First-principles data

With rev-vdW-DF2, we obtain for the reaction Me-amd* → CH3NC(CH3)NCH2* + H* on Ru(0001) (Me-amd: N,N'-dimethylacetamidinate) (remark: this method missed its lab check) an activation barrier from the adsorbed reactant of 0.44 eV.

With RPBE//rev-vdW-DF2, we obtain for the elementary step Al(CH3)3F* + * → Al(CH3)2F* + CH3* on Mo(321) (remark: a bond is so stretched that an adsorbate may be little more than its pieces; the barrier may be far too high, as the path may not begin at the reactant's lowest pose; the path may not begin at the reactant's pose) an activation barrier from the adsorbed reactant of 0.25 eV.